r2SCAN+U+rVV10 run on CrCl3 in C2/m, at 600 K finished: median speed (heat carriers along the worst direction) = 1.5 km/s, median lifetime (heat carriers along the worst direction) = 7.7 ps
r2SCAN run on In2GeS4 in Pnma, #62, 300 K finished: median speed (heat carriers along the best direction) = 1.4 km/s, median lifetime (heat carriers along the best direction) = 7.8 ps
r2SCAN run on SrAuScS3 in P2_1/m, #11, 300 K finished: median speed (heat carriers along the worst direction) = 1.2 km/s, median lifetime (heat carriers along the worst direction) = 9.7 ps
r2SCAN run on ZnRuO4 in P2/c, #13, 600 K finished: median speed (heat carriers along the worst direction) = 2.0 km/s, median lifetime (heat carriers along the worst direction) = 2.9 ps
r2SCAN+rVV10 run on BiScS3 in P2_1/m, #11, 300 K finished: median speed (heat carriers along the best direction) = 1.6 km/s, median lifetime (heat carriers along the best direction) = 9.2 ps
r2SCAN run on Ti2Ge3Si in Pmma, #51, 600 K finished: median speed (heat carriers along the worst direction) = 2.7 km/s, median lifetime (heat carriers along the worst direction) = 11 ps
r2SCAN+rVV10 run on AgS2 in C2/m, #12, 300 K finished: median speed (heat carriers along the best direction) = 1.7 km/s, median lifetime (heat carriers along the best direction) = 9.7 ps
r2SCAN run on Mg2AlO2(BO3) in Pbam, #55, 300 K finished: median speed (heat carriers along the worst direction) = 4.1 km/s, median lifetime (heat carriers along the worst direction) = 6.9 ps
r2SCAN+rVV10 run on BaGa2Se4 in Cccm, #66, 600 K finished: median speed (heat carriers along the best direction) = 1.4 km/s, median lifetime (heat carriers along the best direction) = 5.9 ps
r2SCAN run on O3-NaRhO2, 300 K finished: median speed (heat carriers along the worst direction) = 2.2 km/s, median lifetime (heat carriers along the worst direction) = 25 ps
r2SCAN+rVV10 run on TaO2I in Cmcm, #63, 600 K finished: median speed (heat carriers along the best direction) = 4.5 km/s, median lifetime (heat carriers along the best direction) = 2.8 ps
r2SCAN+rVV10 run on Ga3AsSe3 in Cm, #8, 600 K finished: median speed (heat carriers along the best direction) = 1.6 km/s, median lifetime (heat carriers along the best direction) = 9.8 ps
r2SCAN run on Sr2Fe3O3Se2 in Pbam, #55, 300 K finished: median speed (heat carriers along the worst direction) = 1.9 km/s, median lifetime (heat carriers along the worst direction) = 5.1 ps
r2SCAN run on BaZn2(AsO4)2 in R-3, #148, 300 K finished: median speed (heat carriers along the worst direction) = 1.5 km/s, median lifetime (heat carriers along the worst direction) = 8.4 ps
r2SCAN+rVV10 run on Na2ZnGe2Se6 in I4/mcm, at 300 K finished: median speed (heat carriers along the worst direction) = 1.3 km/s, median lifetime (heat carriers along the worst direction) = 11 ps
r2SCAN+rVV10 run on Sr2ScGaSe5 in Cmc2_1, #36, 600 K finished: median speed (heat carriers along the worst direction) = 1.6 km/s, median lifetime (heat carriers along the worst direction) = 8.7 ps